Computed values

insoluble anhydrite (CaSO4), Ca-site Li (Li_Ca) by HSE06 (remark: further charges may be stable) → transition level above valence band (0/-1) 0.73 eV, transition level below conduction band (0/-1) 7.37 eV
BiScS3 [P21/m], S on Bi's site by HSE06 → transition level above valence band (+1/-1) 0.73 eV, transition level below conduction band (+1/-1) 1.08 eV
GaAlP2 [#115], Ga-site Si (Si_Ga) by r2SCAN with HSE06 band edges → transition level above valence band (+1/0) 2.22 eV, transition level below conduction band (+1/0) 0.06 eV
Pb4ZrTi3O12 [#107], Pb-site Tl (Tl_Pb) by r2SCAN with HSE06 band edges (remark: further charges may be stable) → transition level above valence band (+1/-1) 0.74 eV, transition level below conduction band (+1/-1) 2.59 eV
Mg2NbN3 [#15], Mg-site Al (Al_Mg) by r2SCAN with HSE06 band edges (remark: further charges may be stable) → transition level above valence band (+1/0) 2.29 eV, transition level below conduction band (+1/0) 0.02 eV
2H-WS2, W-site Ni (Ni_W) by r2SCAN+rVV10 with HSE06 band edges → transition level above valence band (+1/0) 0.04 eV, transition level below conduction band (+1/0) 1.62 eV, transition level above valence band (0/-1) 0.70 eV, transition level below conduction band (0/-1) 0.96 eV, transition level above valence band (-1/-2) 1.40 eV, transition level below conduction band (-1/-2) 0.26 eV
MgHg4S5 [#119], missing S atom (V_S), Wyckoff 2c, x = 0, y = 0.5, z = 0.25 by r2SCAN+rVV10 with HSE06 band edges (remark: further charges may be stable) → transition level above valence band (+2/0) 0.71 eV, transition level below conduction band (+2/0) 0.25 eV
Ca2AgBiS4 [Fmm2], Li on Ca's site by r2SCAN with HSE06 band edges (remark: further charges may be stable) → transition level above valence band (0/-1) 0.20 eV, transition level below conduction band (0/-1) 1.11 eV